formula & theory & remark & rate constant k(400 °C) per path for descent of the step by the exchange mechanism [s⁻¹] \\
\hline
one W adatom at the triangular-microfaceted B step of the Pt(111) surface & transition-state theory on r2SCAN+rVV10 with PBEsol's prefactor & this method missed its lab check on barriers; the adatom is metastable, as it's lower once it enters or rearranges the surface; the slab's magnetism may be an artefact; the prefactor is assumed, and may be tenfold off; only a scale, as the barrier is under 3 kT & 2.1e+11 \\